DFT results

Li2SrSiTe4 in I-42m; r2SCAN; lattice thermal conductivity along the a axis at 300 K from the Boltzmann transport equation with r2SCAN: 1.42 W/m-K; lattice contribution to the thermal conductivity along b at 300 K (Boltzmann transport, r2SCAN meta-GGA): 1.42 W/m-K; lattice thermal conductivity along the c axis at 300 K (BTE, r2SCAN): 1.08 W/m-K; phonon MFP at 50% of cumulative κ_L at 300 K from the Boltzmann transport equation with r2SCAN: 15.7 nm; isotropic average of the lattice thermal conductivity tensor at 300 K without isotopic disorder (phonon Boltzmann equation, r2SCAN meta-GGA): 1.34 W/m-K; four-phonon scattering rate of heat-carrying phonons normalized to their total rate at 300 K (Boltzmann equation, r2SCAN functional): 13.4 %
MgS₃Zn₂ in No. 36; r2SCAN; lattice thermal conductivity along the a axis at 300 K from the Boltzmann transport equation with r2SCAN: 14.50 W/m-K; lattice contribution to the thermal conductivity along b at 300 K (Boltzmann transport, r2SCAN meta-GGA): 15.51 W/m-K; lattice thermal conductivity along the c axis at 300 K (BTE, r2SCAN): 16.81 W/m-K; phonon MFP at 50% of cumulative κ_L at 300 K from the Boltzmann transport equation with r2SCAN: 286.7 nm; isotropic average of the lattice thermal conductivity tensor at 300 K without isotopic disorder (phonon Boltzmann equation, r2SCAN meta-GGA): 16.07 W/m-K; four-phonon scattering rate of heat-carrying phonons normalized to their total rate at 300 K (Boltzmann equation, r2SCAN functional): 10.0 %
In2SbAs in I-42d; r²SCAN+rVV10 (remark: without scattering by electrons); lattice thermal conductivity along the a axis at 300 K from the Boltzmann transport equation with r2SCAN: 12.68 W/m-K; lattice contribution to the thermal conductivity along b at 300 K (Boltzmann transport, r2SCAN meta-GGA): 12.68 W/m-K; lattice thermal conductivity along the c axis at 300 K (BTE, r2SCAN): 12.13 W/m-K; isotropic average of the lattice thermal conductivity tensor at 300 K without isotopic disorder (phonon Boltzmann equation, r2SCAN meta-GGA): 12.52 W/m-K; r2SCAN Boltzmann-transport lattice thermal conductivity κ_l along the best-conducting direction at 300 K: 12.68 W/m-K
CaCd2O3 in Cmcm; r2SCAN; lattice thermal conductivity along the a axis at 300 K from the Boltzmann transport equation with r2SCAN: 7.92 W/m-K; lattice contribution to the thermal conductivity along b at 300 K (Boltzmann transport, r2SCAN meta-GGA): 7.99 W/m-K; lattice thermal conductivity along the c axis at 300 K (BTE, r2SCAN): 18.88 W/m-K; phonon MFP at 50% of cumulative κ_L at 300 K from the Boltzmann transport equation with r2SCAN: 109.5 nm; isotropic average of the lattice thermal conductivity tensor at 300 K without isotopic disorder (phonon Boltzmann equation, r2SCAN meta-GGA): 11.77 W/m-K; four-phonon scattering rate of heat-carrying phonons normalized to their total rate at 300 K (Boltzmann equation, r2SCAN functional): 10.1 %
Hf₂N₄Zr in No. 63; r2SCAN; lattice thermal conductivity along the a axis at 300 K from the Boltzmann transport equation with r2SCAN: 19.64 W/m-K; lattice contribution to the thermal conductivity along b at 300 K (Boltzmann transport, r2SCAN meta-GGA): 9.60 W/m-K; lattice thermal conductivity along the c axis at 300 K (BTE, r2SCAN): 8.22 W/m-K; phonon MFP at 50% of cumulative κ_L at 300 K from the Boltzmann transport equation with r2SCAN: 18.3 nm; isotropic average of the lattice thermal conductivity tensor at 300 K without isotopic disorder (phonon Boltzmann equation, r2SCAN meta-GGA): 12.64 W/m-K; four-phonon scattering rate of heat-carrying phonons normalized to their total rate at 300 K (Boltzmann equation, r2SCAN functional): 10.8 %
Lu3TaO7 in C2221; r2SCAN; lattice thermal conductivity along the a axis at 300 K from the Boltzmann transport equation with r2SCAN: 1.81 W/m-K; lattice contribution to the thermal conductivity along b at 300 K (Boltzmann transport, r2SCAN meta-GGA): 2.00 W/m-K; lattice thermal conductivity along the c axis at 300 K (BTE, r2SCAN): 2.65 W/m-K; phonon MFP at 50% of cumulative κ_L at 300 K from the Boltzmann transport equation with r2SCAN: 18.0 nm; isotropic average of the lattice thermal conductivity tensor at 300 K without isotopic disorder (phonon Boltzmann equation, r2SCAN meta-GGA): 2.15 W/m-K; four-phonon scattering rate of heat-carrying phonons normalized to their total rate at 300 K (Boltzmann equation, r2SCAN functional): 14.7 %
PtSbSi in No. 61; r2SCAN; lattice thermal conductivity along the a axis at 300 K from the Boltzmann transport equation with r2SCAN: 19.88 W/m-K; lattice contribution to the thermal conductivity along b at 300 K (Boltzmann transport, r2SCAN meta-GGA): 14.90 W/m-K; lattice thermal conductivity along the c axis at 300 K (BTE, r2SCAN): 11.51 W/m-K; phonon MFP at 50% of cumulative κ_L at 300 K from the Boltzmann transport equation with r2SCAN: 117.6 nm; isotropic average of the lattice thermal conductivity tensor at 300 K without isotopic disorder (phonon Boltzmann equation, r2SCAN meta-GGA): 15.62 W/m-K; four-phonon scattering rate of heat-carrying phonons normalized to their total rate at 300 K (Boltzmann equation, r2SCAN functional): 3.2 %
CdInSbTe in No. 160; r2SCAN; lattice thermal conductivity along the a axis at 300 K from the Boltzmann transport equation with r2SCAN: 6.08 W/m-K; lattice contribution to the thermal conductivity along b at 300 K (Boltzmann transport, r2SCAN meta-GGA): 6.08 W/m-K; lattice thermal conductivity along the c axis at 300 K (BTE, r2SCAN): 5.77 W/m-K; phonon MFP at 50% of cumulative κ_L at 300 K from the Boltzmann transport equation with r2SCAN: 146.3 nm; isotropic average of the lattice thermal conductivity tensor at 300 K without isotopic disorder (phonon Boltzmann equation, r2SCAN meta-GGA): 6.04 W/m-K; four-phonon scattering rate of heat-carrying phonons normalized to their total rate at 300 K (Boltzmann equation, r2SCAN functional): 20.7 %
MgS in No. 216; r2SCAN; lattice thermal conductivity along the a axis at 300 K from the Boltzmann transport equation with r2SCAN: 43.36 W/m-K; lattice contribution to the thermal conductivity along b at 300 K (Boltzmann transport, r2SCAN meta-GGA): 43.36 W/m-K; lattice thermal conductivity along the c axis at 300 K (BTE, r2SCAN): 43.36 W/m-K; phonon MFP at 50% of cumulative κ_L at 300 K from the Boltzmann transport equation with r2SCAN: 66.2 nm; isotropic average of the lattice thermal conductivity tensor at 300 K without isotopic disorder (phonon Boltzmann equation, r2SCAN meta-GGA): 46.05 W/m-K; four-phonon scattering rate of heat-carrying phonons normalized to their total rate at 300 K (Boltzmann equation, r2SCAN functional): 12.0 %
O₂SeY₂ in No. 164; r2SCAN; lattice thermal conductivity along the a axis at 300 K from the Boltzmann transport equation with r2SCAN: 15.75 W/m-K; lattice contribution to the thermal conductivity along b at 300 K (Boltzmann transport, r2SCAN meta-GGA): 15.75 W/m-K; lattice thermal conductivity along the c axis at 300 K (BTE, r2SCAN): 13.57 W/m-K; phonon MFP at 50% of cumulative κ_L at 300 K from the Boltzmann transport equation with r2SCAN: 39.1 nm; isotropic average of the lattice thermal conductivity tensor at 300 K without isotopic disorder (phonon Boltzmann equation, r2SCAN meta-GGA): 15.66 W/m-K; four-phonon scattering rate of heat-carrying phonons normalized to their total rate at 300 K (Boltzmann equation, r2SCAN functional): 4.9 %
Cu₃Ga₃Se₈Si in No. 81; r2SCAN; lattice thermal conductivity along the a axis at 300 K from the Boltzmann transport equation with r2SCAN: 5.59 W/m-K; lattice contribution to the thermal conductivity along b at 300 K (Boltzmann transport, r2SCAN meta-GGA): 5.59 W/m-K; lattice thermal conductivity along the c axis at 300 K (BTE, r2SCAN): 6.23 W/m-K; phonon MFP at 50% of cumulative κ_L at 300 K from the Boltzmann transport equation with r2SCAN: 188.8 nm; isotropic average of the lattice thermal conductivity tensor at 300 K without isotopic disorder (phonon Boltzmann equation, r2SCAN meta-GGA): 5.86 W/m-K; four-phonon scattering rate of heat-carrying phonons normalized to their total rate at 300 K (Boltzmann equation, r2SCAN functional): 10.0 %
Rb2HgSnTe4 in I-42m; r2SCAN; lattice thermal conductivity along the a axis at 300 K from the Boltzmann transport equation with r2SCAN: 0.39 W/m-K; lattice contribution to the thermal conductivity along b at 300 K (Boltzmann transport, r2SCAN meta-GGA): 0.39 W/m-K; lattice thermal conductivity along the c axis at 300 K (BTE, r2SCAN): 0.84 W/m-K; phonon MFP at 50% of cumulative κ_L at 300 K from the Boltzmann transport equation with r2SCAN: 12.9 nm; isotropic average of the lattice thermal conductivity tensor at 300 K without isotopic disorder (phonon Boltzmann equation, r2SCAN meta-GGA): 0.54 W/m-K; four-phonon scattering rate of heat-carrying phonons normalized to their total rate at 300 K (Boltzmann equation, r2SCAN functional): 13.2 %